crystal, case, functional, remark, result
(101)-oriented α-cristobalite SiO2 with a single-silanol surface concentration of 4.9 × 10¹⁴ cm⁻², "surface O atom (bonded to 2 Si, and to Mg of the adsorbate; 1.7 Å below the adsorbate-free surface's top heavy atom) beside the adsorbed product of the step O-Mg(C5H5)* + O3 → O-Mg(C5H5O3)* (earlier: MgCp2 binds at O-H and loses Cp as CpH), coverage = 0.61/nm2", HSE06 ΔSCF on r2SCAN+rVV10 geometries, "its lab check passed, but had no case like this; the product may have lower forms", "E_B(O 1s) (adsorbate-free surface E_vac = 0, calibrated to one experimental line) 538.55 eV; XPS chemical shift of O 1s from the substrate component 0.60 eV"
monoclinic HfO2(001) hydroxylated to 7.6 bridged OH groups/nm², "surface O atom (bonded to 2 Hf; accepting an H bond from N; 0.8 Å below the adsorbate-free surface's top heavy atom) beside reacted Sn(NMe2)4 (turned into C8H25N4Sn (with H from the slab, on Hf and O)), coverage = 0.95/nm2", r2SCAN ΔSCF on r2SCAN+rVV10 geometries, "its lab check passed, but had no case like this; other products may be lower", "E_B(O 1s) (adsorbate-free surface E_vac = 0, calibrated to one experimental line) 534.48 eV; XPS chemical shift of O 1s from the substrate component -0.82 eV; O 1s initial-state shift vs. the substrate line -0.81 eV; screening component of the substrate-referenced oxygen 1s binding-energy shift -0.01 eV"